{"formula": "Cl1 Ga1 Te1", "sg": "Pnnm, no. 58", "case": "ultrathin sheet, 1L", "xc": "r2SCAN+D3(BJ)", "conduction band minimum below the vacuum level [eV]": 4.11}
{"formula": "Se2 Sn1 Zn1", "sg": "R3m, no. 160", "case": "ultrathin sheet, 1L", "xc": "DFT (LDA)", "remark": "doubtful", "conduction band minimum below the vacuum level [eV]": 5.16}
{"formula": "ZnSnN2 (zinc tin nitride)", "sg": "P3m1, no. 156", "case": "(11-20) slab, 5.1 Å thin film", "xc": "RPBE", "conduction band minimum below the vacuum level [eV]": 4.67}
{"formula": "MgZrO3", "sg": "R3c", "case": "(11-20) surface, 10.7 Å film", "xc": "DFT (PBE)", "conduction band minimum below the vacuum level [eV]": 2.82}